Simulation summary

At the PBE0@PBE level, BaO6SrZr2 (P4/mmm) shows a computed band gap of 5.76 eV.